First-principles data

r2SCAN on r2SCAN+rVV10 geometries predicts that reacted HCHO (turned into CH3O2 (with OH from the slab, on Al)) on a-Al2O3 (7.2 OH/nm²) (coverage 0.90 per nm²) (remark: one small patch, and a learned potential made the glass; the surface is metastable, as it has a lower form; other products may be lower) has an adsorption-induced vacuum level shift ΔE_vac (relative to the surface without adsorbate) of -0.21 eV.

r2SCAN on r2SCAN+rVV10 geometries gives the adsorbed product of the step O-Hf(C5H5)(NMe2)2* + H2O → O-Hf(C5H5)(NMe2)(OH)* + HNMe2 (earlier: HfCp(NMe2)3 binds at O-H and loses NMe2 as HNMe2) on (101) face of alpha-cristobalite SiO2 carrying 4.9 hydroxyls per square nanometre as single silanols (coverage 0.61 per nm²) (remark: the product may have lower forms) an adsorption-induced vacuum level shift ΔE_vac (relative to the surface without adsorbate) of -0.55 eV.

r2SCAN on r2SCAN+rVV10 geometries predicts that reacted H2S (split into SH (on Al) and H (on N)) on bare AlN(10-10) (coverage 1.08 per nm²) (remark: other products may be lower) has an adsorption-induced vacuum level shift ΔE_vac (relative to the surface without adsorbate) of 0.43 eV.

r2SCAN on r2SCAN+rVV10 geometries predicts that intact adsorbed HfCl4 on H-terminated Si(100)-(2×1) (one H per dimer atom) (coverage 0.85 per nm²) has an adsorption-induced vacuum level shift ΔE_vac (relative to the surface without adsorbate) of 0.41 eV.

r2SCAN on r2SCAN+rVV10 geometries predicts that the adsorbed product of the step O-H* + SiMe3(NMe2) → O-SiMe3* + HNMe2 on a-HfO2 (6.7 OH/nm²) (coverage 0.84 per nm²) (remark: one small patch, and a learned potential made the glass; the product may have lower forms) has an adsorption-induced vacuum level shift ΔE_vac (relative to the surface without adsorbate) of 0.02 eV.

r2SCAN on r2SCAN+rVV10 geometries gives intact adsorbed HfCl4 on a-InGaZnO4 (6.9 OH/nm²) (coverage 0.86 per nm²) (remark: one small patch, and a learned potential made the glass; the surface is metastable, as it has a lower form; a bond of the surface opens) an adsorption-induced vacuum level shift ΔE_vac (relative to the surface without adsorbate) of 1.41 eV.

r2SCAN on r2SCAN+rVV10 geometries predicts that the adsorbed product of the step N-H* + Si2Cl6 → N-Si(SiCl3)Cl2* + HCl (SiCl3 = trichlorosilyl) on β-Si3N4(0001) (6.0 NH2/nm², 6.0 NH/nm²) (coverage 0.67 per nm²) (remark: the product may have lower forms) has an adsorption-induced vacuum level shift ΔE_vac (relative to the surface without adsorbate) of 0.73 eV.

r2SCAN on r2SCAN+rVV10 geometries gives reacted Hf(OMe)4 (inserted into a surface Ge-Si bond) on H-terminated Si0.5Ge0.5(100)-(2×1) (one H per dimer atom) (coverage 0.82 per nm²) (remark: one random arrangement of the alloy; other products may be lower) an adsorption-induced vacuum level shift ΔE_vac (relative to the surface without adsorbate) of -0.74 eV.

r2SCAN on r2SCAN+rVV10 geometries predicts that the adsorbed product of the step HfCl4 → HfCl3* + Cl* on clean m-ZrO2(-111) (coverage 0.75 per nm²) (remark: the product may have lower forms) has an adsorption-induced vacuum level shift ΔE_vac (relative to the surface without adsorbate) of 0.63 eV.

r2SCAN on r2SCAN+rVV10 geometries gives intact adsorbed N2H4 on bare MgO(100) (coverage 0.71 per nm²) an adsorption-induced vacuum level shift ΔE_vac (relative to the surface without adsorbate) of -0.69 eV.